Calculations on HfAsI [P3m1] with PBE+D3(BJ) yield a lattice parameter a of 3.855 Å, a lattice parameter c of 6.356 Å, a ρ of 7.721 g/cm3, a mean nearest-neighbor separation of 2.735 Å, a shortest As nearest-neighbour distance of 2.597 Å and a longest As–X distance (X = first-shell neighbor) of 2.597 Å.

With PBEsol, we obtain for In2Ga2P3As [Pmm2] a lattice parameter a of 4.033 Å, a cell parameter along the b axis of 8.040 Å, a lattice parameter c of 5.745 Å, a ρ of 4.787 g/cm3 and a mean nearest-neighbor separation of 2.431 Å.

With r²SCAN+D3(BJ), we obtain for MgCdSnO3 [P4mm] a lattice parameter a of 4.003 Å, a lattice parameter c of 11.77 Å, a ρ of 5.347 g/cm3 and a mean nearest-neighbor separation of 2.122 Å.

With PBE, we obtain for HfSnTe4 [I-4] a lattice parameter a of 6.483 Å, a lattice parameter c of 11.68 Å, a ρ of 5.463 g/cm3, a mean nearest-neighbor separation of 2.760 Å, a shortest Te nearest-neighbour distance of 2.750 Å and a longest Te–X distance (X = first-shell neighbor) of 2.810 Å.

With PBE, we obtain for BaSrTi2O6 [R3m] (-2% biaxial strain parallel to (0001)) a lattice parameter a of 5.545 Å, a lattice parameter c of 14.07 Å, a ρ of 5.542 g/cm3, a mean nearest-neighbor separation of 2.053 Å, a shortest Ti nearest-neighbour distance of 1.882 Å and a longest Ti–X distance (X = first-shell neighbor) of 1.884 Å.

Calculations on CdHgZn2S4 [P3m1] with PBE yield a lattice parameter a of 4.015 Å, a lattice parameter c of 13.33 Å, a ρ of 5.105 g/cm3, a mean nearest-neighbor separation of 2.434 Å, a shortest Cd nearest-neighbour distance of 2.525 Å and a longest Cd–X distance (X = first-shell neighbor) of 2.546 Å.

Calculations on WC-type NbN (+2.25% biaxial strain parallel to (0001)) with PBEsol yield a lattice parameter a of 3.000 Å, a lattice parameter c of 2.833 Å, a ρ of 8.041 g/cm3, a mean nearest-neighbor separation of 2.237 Å, a shortest Nb nearest-neighbour distance of 2.237 Å and a longest Nb–X distance (X = first-shell neighbor) of 2.237 Å. In experiments on unstrained NbN (WC type, P-6m2), a = 2.95, c = 2.772 Å (N-deficient, NbN0.80-NbN0.90). In experiments on unstrained NbN (phase not stated), the density is 8470 kg/m³, or 8.47 g/cm³.

With PBEsol, we obtain for NaMgHBr2 [Pmmm] (at a pressure of 2 GPa) a lattice parameter a of 3.645 Å, a cell parameter along the b axis of 3.683 Å, a lattice parameter c of 7.322 Å, a ρ of 3.516 g/cm3, a mean nearest-neighbor separation of 2.426 Å and a shortest H nearest-neighbour distance of 1.822 Å.